DFT results

When the reaction Si-Si + H2 → Si-H + H-Si of one molecule with one Si-Si bond in non-crystalline SiOₓ of composition x = 1.5 (Si44O66 cell) (at one 2.41 Å bond picked as typical, with the attacked Si bonded to 4 Si, and the leaving Si to 2 O and 2 Si at angles of 102°, 110° and 118° to the bond, with the molecule beside it, before it reacts) is calculated with r2SCAN+rVV10 (remark: the glass is a bond-switching model), the Bader charge on Si at the site of attack is 0.26 e, the Bader charge on the leaving Si atom is 1.82 e, the Bader effective charge of the attacking H atom from the molecule is 0.00 e and the partial charge (Bader) on the transferred H is 0.00 e.
We ran r2SCAN+rVV10 on the reaction Si-CH3 + HBr → Si-Br + CH4 of one molecule with one Si-CH3 bond in porous organosilicate glass (SiCOH) with two methyl groups to three Si (modelled as Si27C18O45H54) (at one 1.84 Å bond picked for a low transition state, with the attacked Si bonded to 3 O and 1 C, and the leaving C to 3 H and 1 Si at angles of 111°, 111° and 111° to the bond, at the transition state) (remark: the glass is a bond-switching model) and found that its Bader charge on Si at the site of attack is 3.15 e, its Bader charge on the leaving C atom is -0.32 e, its QTAIM charge of the molecule's Br atom is -0.70 e and its partial charge (Bader) on the transferred H is -0.03 e.
We ran r2SCAN+rVV10 on the reaction Si-O + CH3OH → Si-OCH3 + H-O of one molecule with one Si-O bond in amorphous Si2N2O (at one 1.64 Å bond picked as typical, with the attacked Si bonded to 1 O and 3 N, and the leaving O to 2 Si at an angle of 128° to the bond, with the molecule beside it, before it reacts) (remark: a learned potential made the glass; other bonds change too) and found that its Bader charge on Si at the site of attack is 3.13 e, its Bader charge on the leaving O atom is -1.64 e, its QTAIM charge of the molecule's O atom is -1.30 e and its partial charge (Bader) on the transferred H is 0.66 e.
We ran r2SCAN+rVV10 on the reaction Si-H + HCl → Si-Cl + H2 of one molecule with one Si-H bond in hydrogenated amorphous silicon, with 10% H (modelled as H12Si108) (at one 1.49 Å bond picked for a low transition state, with the attacked Si bonded to H at 1.49, Si at 2.34, Si at 2.36 and Si at 2.37 Å, and the leaving H to 1 Si, with the molecule beside it, before it reacts) (remark: a learned potential made the glass) and found that its Bader charge on Si at the site of attack is 0.62 e, its Bader charge on the leaving H atom is -0.64 e, its QTAIM charge of the molecule's Cl atom is -0.39 e and its partial charge (Bader) on the transferred H is 0.33 e.
We ran r2SCAN+rVV10 on the reaction Si-C + HBr → Si-Br + H-C of one molecule with one Si-C bond in hydrogenated amorphous silicon carbide (SiC:H) with 42% H (modelled as Si40C44H60) (at one 1.88 Å bond picked as typical, with the attacked Si bonded to 4 C, and the leaving C to 2 H and 2 Si at angles of 107°, 108° and 111° to the bond, with the molecule beside it, before it reacts) (remark: the glass is a bond-switching model) and found that its Bader charge on Si at the site of attack is 2.72 e, its Bader charge on the leaving C atom is -1.45 e, its QTAIM charge of the molecule's Br atom is -0.25 e and its partial charge (Bader) on the transferred H is 0.20 e.
We ran r2SCAN+rVV10 on the reaction Si-O + NH3 → Si-NH2 + H-O of one molecule with one Si-O bond in amorphous phase of Hf2Si2O5N2 (at one 1.61 Å bond picked for a low product, with the attacked Si bonded to 3 O and 1 N, and the leaving O to 1 Si and 1 Hf at an angle of 97° to the bond, with the molecule beside it, before it reacts) (remark: a learned potential made the glass; other bonds change too) and found that its Bader charge on Si at the site of attack is 3.20 e, its Bader charge on the leaving O atom is -1.49 e, its QTAIM charge of the molecule's N atom is -1.41 e and its partial charge (Bader) on the transferred H is 0.44 e.
When the reaction Si-O + NH3 → Si-NH2 + H-O of one molecule with one Si-O bond in amorphous CaMgSi2O6 (at one 1.68 Å bond picked as typical, with the attacked Si bonded to 4 O, and the leaving O to 2 Si and 1 Mg at angles of 96° and 126° to the bond, with the molecule beside it, before it reacts) is calculated with r2SCAN+rVV10 (remark: a learned potential made the glass; other bonds change too), the Bader charge on Si at the site of attack is 3.21 e, the Bader charge on the leaving O atom is -1.66 e, the QTAIM charge of the molecule's N atom is -1.37 e and the partial charge (Bader) on the transferred H is 0.48 e.
We ran r2SCAN+rVV10 on the reaction Si-O + CH3OH → Si-OCH3 + H-O of one molecule with one Si-O bond in amorphous phase of La2Si2O7 (at one 1.64 Å bond picked as typical, with the attacked Si bonded to 4 O, and the leaving O to 1 Si and 2 La at angles of 95° and 118° to the bond, before the molecule comes) (remark: a learned potential made the glass) and found that its Bader charge on Si at the site of attack is 3.22 e and its Bader charge on the leaving O atom is -1.51 e.
We ran r2SCAN+rVV10 on the reaction Si-O + HBr → Si-Br + H-O of one molecule with one Si-O bond in fluorosilicate glass (SiOF) with 7% F (modelled as Si36F8O68) (at one 1.62 Å bond picked for a low transition state, with the attacked Si bonded to 1 F and 3 O, and the leaving O to 2 Si at an angle of 122° to the bond, with the molecule beside it, before it reacts) (remark: the glass is a bond-switching model) and found that its Bader charge on Si at the site of attack is 3.27 e, its Bader charge on the leaving O atom is -1.62 e, its QTAIM charge of the molecule's Br atom is -0.13 e and its partial charge (Bader) on the transferred H is 0.17 e.
When the reaction Si-C + CH3OH → Si-OCH3 + H-C of one molecule with one Si-C bond in Si42C10O64 model of amorphous silicon oxycarbide containing 9 at.% carbon and no hydrogen (at one 1.95 Å bond picked as typical, with the attacked Si bonded to 2 O and 2 C, and the leaving C to 4 Si at angles of 96°, 103° and 127° to the bond, at the transition state) is calculated with r2SCAN+rVV10 (remark: the glass is a bond-switching model), the Bader charge on Si at the site of attack is 3.07 e, the Bader charge on the leaving C atom is -2.44 e, the QTAIM charge of the molecule's O atom is -1.34 e and the partial charge (Bader) on the transferred H is 0.49 e.
When the reaction Si-H + NH3 → Si-NH2 + H2 of one molecule with one Si-H bond in amorphous hydrogenated silicon-rich nitride (SiN:H) with 13 atomic percent hydrogen (simulation cell Si52N56H16) (at one 1.49 Å bond picked for a low product, with the attacked Si bonded to 1 H, 2 N and 1 Si, and the leaving H to 1 Si, at the transition state) is calculated with r2SCAN+rVV10 (remark: the glass is a bond-switching model), the Bader charge on Si at the site of attack is 2.51 e, the Bader charge on the leaving H atom is -0.50 e, the QTAIM charge of the molecule's N atom is -1.50 e and the partial charge (Bader) on the transferred H is 0.35 e.
We ran r2SCAN+rVV10 on the reaction Si-O + H2S → Si-SH + H-O of one molecule with one Si-O bond in hybrid organosilica glass (SiCOH) with CH2 substituted for one in four bridging oxygens (simulation cell Si32C16O48H32) (at one 1.62 Å bond picked as typical, with the attacked Si bonded to 3 O and 1 C, and the leaving O to 2 Si at an angle of 133° to the bond, at the transition state) (remark: the glass is a bond-switching model; the attacked bond doesn't fully break) and found that its Bader charge on Si at the site of attack is 3.00 e, its Bader charge on the leaving O atom is -1.49 e, its QTAIM charge of the molecule's S atom is -0.59 e and its partial charge (Bader) on the transferred H is 0.64 e.